Calculated properties

Calculations on a Ga atom (bonded to 4 O; 3.91 Å from the defect) (the higher in coupling of 2 such) at an O vacancy (charge +2; the missing O was bonded to 3 Ga; nearest metals Ga at 1.9 Å, Ga at 1.9 Å, Ga at 2.0 Å, Ga at 3.5 Å and Ga at 3.6 Å) in amorphous indium-gallium oxide (1:5 In:Ga) with HSE06 on r²SCAN geometries (remark: such values missed their lab check; a learned potential made the glass; the sign means little, as η is near 1) yield a NQCC C_Q for Ga-71 of -14.3 MHz.
With r2SCAN, we obtain for an O atom (bonded to 3 Ga; 3.68 Å from the defect) at interstitial H (charge +1; as a hydroxyl; nearest metals Ga at 2.4 Å, Zn at 2.7 Å, Ga at 2.8 Å, Zn at 2.8 Å and Ga at 3.4 Å) in amorphous Ga-Zn oxide (Ga:Zn = 1:1) (remark: such values missed their lab check; a learned potential made the glass) a ¹⁷O QCC (C_Q) of 5.32 MHz and a quadrupolar asymmetry parameter η_Q of 0.51.
With PBE0-D3(BJ)//ωB97X-D3(BJ), we obtain for the gas-phase insertion Si(CH3)3(N(CH3)2) + GeH2 → CH3GeH2Si(CH3)2N(CH3)CH3 a reaction enthalpy ΔH_r (298 K) of -166.6 kJ/mol.
With ωB97M-V/SMD//B3LYP-D4, we obtain for the intermediate in the aqueous cleavage of the Si-Si bond of Si(OH)3-SiH2F (a cluster model of silicon) by F⁻ (3 further explicit waters, etchant at 1 mol/L, associative path; at this point: adduct) a Wiberg bond order between the central Si and the leaving Si of 0.84, an intrinsic atomic orbital (IAO) charge on the Si center of 1.55 e, an IAO charge q(Si) of the leaving atom of 0.77 e and a WBI of the newly formed Si–F bond of 0.41.
Calculations on an O atom (bonded to 4 In; 3.25 Å from the defect) at interstitial H (charge +1; as a hydroxyl; nearest metals Ga at 2.3 Å, In at 2.4 Å, In at 2.6 Å, Ga at 2.7 Å and In at 2.9 Å) in amorphous In-Ga oxide (In:Ga = 1:2) with r2SCAN (remark: not checked against measurements; a learned potential made the glass; without the cell's charged background, about 0.2 eV higher per unit of positive charge; with the core hole its sign may differ) yield an O 1s XPS binding energy shift (initial-state approximation) referenced to the mean of all O sites in the defect-free film of 0.05 eV and a ΔE_B(O 1s, initial state) with respect to the same site in the defect-free cell of 0.12 eV.
Calculations on N on Ga's site in wurtzite GaN in P63mc (charge -2, spin 1, about C1 symmetry, nucleus: Ga with 4 N at 1.91 to 1.95 Å, 4.51 Å from the atom with the most spin) with HSE06 (remark: the state is in doubt; the ground state is unsure; the isotropic part lacks core polarization) yield a Fermi contact term for ⁶⁹Ga of 7.39 MHz and a ⁶⁹Ga anisotropic hyperfine parameter b (A∥ = a + 2b) of 0.72 MHz.
Calculations on the reaction Ga(C2H5)3(g) → Ga(C2H5)2* + C2H5* (dissociative adsorption; Ga(C2H5)2 goes to the P atom and C2H5 to the Ga atom) at two bonded surface atoms (bare Ga and bare P) on clean GaP(110) (1.25 nm² cell) with HSE06-D3(BJ)//r²SCAN+rVV10 (remark: not checked against measurements) yield a binding energy of the reactant to the surface (negative if bound) of -1.68 eV and a reaction energy ΔE_r with respect to the isolated reactants of -1.99 eV.
With LAK on r²SCAN geometries, we obtain for an O atom (bonded to 2 In and 1 Ga; 3.26 Å from the defect) at interstitial H (charge +1; as a hydroxyl; nearest metals In at 2.6 Å, In at 2.6 Å, In at 2.6 Å, In at 2.8 Å and In at 3.2 Å) in amorphous indium-gallium oxide (3:1 In:Ga) (remark: such values missed their lab check; a learned potential made the glass; includes a lasting rearrangement of the glass) a ¹⁷O QCC (C_Q) of 5.20 MHz.
Calculations on Ni(Sn) in rutile SnO₂ (charge -1, spin 3/2, about D2h symmetry, nucleus: Ni with 6 O at 2.00 to 2.03 Å, part of the defect and with the most spin) with HSE06 (remark: not checked against measurements; the ground state is unsure) yield a nickel-61 quadrupolar coupling constant C_Q of -67.2 MHz and an electric field gradient asymmetry parameter of 0.09.
With ωB97M-V without VV10//ωB97X-D3(BJ), we obtain for gaseous Cr(C2H4)(CO)4 (name: tetracarbonyl(ethylene)chromium) (remark: not checked against measurements) a mean static electronic polarizability volume α′ of 18.0 Å³.
With harmonic transition-state theory on rev-vdW-DF2, we obtain for the surface reaction MoCl₄* → MoCl₃* + Cl* on silicon-terminated tetragonal MoSi₂(112) precovered with 6.5 CH₃/nm² (slab area 1.24 × 10⁻¹⁴ cm² per cell) (remark: this method missed its lab check on clean surfaces' barriers; the surface itself rearranges; the layer rearranges into a higher form than its reference, and a lower one may exist; the layer has a lower arrangement that the search missed; may include a further rebuilding of the surface; may be too fast, as any rise to the separated fragments isn't counted) a log10 of the rate constant of the forward reaction in s⁻¹ at 200 °C of 9.1, a log10 of the rate constant of the forward reaction in s⁻¹ at 300 °C of 9.7 and a log10 of the rate constant of the forward reaction in s⁻¹ at 400 °C of 10.2.
With RPBE on rescaled r²SCAN geometries, we obtain for Iᵢ in IrSi in Pnma, orthorhombic (alternative low-energy site, I kicks out a host Si atom and occupies its site, coordinated by 6 Ir and 3 Si, 0.13 Å from the nearest ideal Si position, with host Si displaced off-lattice) (remark: not checked against measurements; the lowest interstitial has a host atom off its site, which may take a high barrier to reach; the small cell strains the interstitial, raising its energy) an energy above the r2SCAN ground-state configuration (I coordinated by 6 Ir and 3 Si, host Si displaced from its lattice position, ZPE not included) of 0.08 eV.
With r²SCAN on HSE06 geometries, we obtain for Y on Al's site next to Zn on Al's site in wurtzite AlN in P63mc (charge 0, spin 1/2, about Cs symmetry, nucleus: Al with 4 N at 1.85 to 1.89 Å, 1.87 Å from the atom with the most spin, mean of 2 alike) a ²⁷Al C_Q of -4.36 MHz and a net spin within the atom's Voronoi cell of -0.004 electrons.
Calculations on randomly placed In atoms on W sites in W in Im-3m (12.0 per 100 lattice sites) with r²SCAN on PBEsol geometries yield an estimated relative weight of W states in the Fermi-level PDOS of 95 % and an estimated relative weight of In states in the Fermi-level PDOS of 5 %.
Calculations on an O atom (bonded to 1 In and 3 Zn; 3.43 Å from the defect) at an O vacancy holding one H (charge +1; as H on metal; the missing O was bonded to 3 In and 1 Zn; nearest metals In at 2.0 Å, Zn at 2.3 Å, In at 2.4 Å, In at 2.5 Å and Zn at 2.8 Å) in a-In–Ga–Zn–O with cation ratio In:Ga:Zn = 2:1:3 with LAK on r²SCAN geometries (remark: such values missed their lab check; a learned potential made the glass) yield a ¹⁷O QCC (C_Q) of 2.50 MHz.
Calculations on substitutional La on the W site in amorphous WSi₂ (mean value over the sites sampled) with PBEsol on r²SCAN geometries (remark: not checked against measurements; a learned potential made the glass) yield an E_f of the substitutional defect relative to bulk La and bulk W of 1.22 eV.
Calculations on gaseous ZnEt(vinyl) (name: ethyl(vinyl)zinc) with binary-encounter-Bethe (BEB) theory on Hartree-Fock orbitals with an ωB97M-V threshold (remark: this method missed its lab check) yield a maximum total ionisation cross section by electron impact of 13.4 Å².
With HSE06-D3(BJ)//r²SCAN+rVV10, we obtain for the reaction Sn-O-H* + Zr(NMe2)4 → Sn-O-Zr(NMe2)3* + HNMe2 (next cycle's ligand exchange; following O-H* + SnCl4 → O-SnCl3* + HCl and then O-SnCl3* + H2O → O-SnCl2(OH)* + HCl and then O-SnCl2(OH)* + H2O → O-SnCl(OH)2* + HCl and then O-SnCl(OH)2* + H2O → O-Sn(OH)3* + HCl; the grafted Sn is bonded to one O and one OH of the surface) on α-cristobalite SiO2(101) with 4.9 single silanols per nm² (1.63 nm² cell) (remark: not checked against measurements; the starting surface has a lower form) a binding energy of the reactant to the surface (negative if bound) of -2.46 eV, a net energy change from isolated reactants to isolated products of -1.99 eV, a ΔE (separated reactants → adsorbed products, before desorption) of -3.16 eV and a desorption energy of the gas-phase product of 1.17 eV.
With PBEsol on HSE06 geometries, we obtain for Ta on Hf's site next to interstitial H in HfZrO4 in Pc (polar orthorhombic phase, Hf and Zr in alternate (001) planes, charge -1, spin 1/2, about C1 symmetry, nucleus: Hf with 7 O at 2.09 to 2.33 Å and 1 H at 2.44 Å, 3.43 Å from the atom with the most spin) a net spin within the atom's Voronoi cell of 0.043 electrons.
Calculations on ZnO:Be (25 cat%), layered hexagonal structure with the layers fixed flat (on a wurtzite-phase (0001) template at -3% epitaxial strain, single quasirandom Zn₃₆Be₁₂O₄₈ supercell) with r²SCAN+rVV10 (remark: not checked against measurements) yield an a-axis length of 2.996 Å and a unit-cell parameter c of 5.649 Å.
With ωB97M-V//ωB97X-D3(BJ), we obtain for the gas-phase ion-pair formation e⁻ + IrCp(CO)(thf) → IrCp(CO)⁻ + THF⁺ + e⁻ (thf: tetrahydrofuran) (remark: not checked against measurements) a thermodynamic threshold energy at 0 K of 8.85 eV.
With LAK on r²SCAN geometries, we obtain for ZnTe:Li (F-43m, N_Li = 5.6×10²⁰ cm⁻³, 3.12% of Zn sites) (periodically repeated neutral impurity, at the pure host's r2SCAN+rVV10 lattice constants, SOC not included) (remark: not checked against measurements) an Ω_cell × rms hole–dopant matrix element M_kk′ for k and k′ 0.52 Å⁻¹ apart at 0.21 eV from the band edge of 26 eV Å³.
Calculations on gaseous Ru(CO)(tBu-dad)⁺ (doublet, rearranged, cation of: carbonyl(1,4-di-tert-butyl-1,4-diazabutadiene)ruthenium) with ωB97X-D3(BJ) yield a ZPE correction of 8.188 eV.
Calculations on the reaction O(surface) + 2 HF(g) → 2 F(surface) + H2O(g) on fluorinated anatase TiO2(001), with 4.7 terminal F per nm², after replacing 1.6 O per nm² by 2 F each (1.28 nm² cell) with r²SCAN+rVV10 (remark: not checked against measurements; a rebuilt layer, which a real surface needn't reach) yield an average reaction energy from zero to this coverage of -1.55 eV and an avg. reaction energy, initial coverage 0.8 nm⁻², final coverage as stated of -1.53 eV.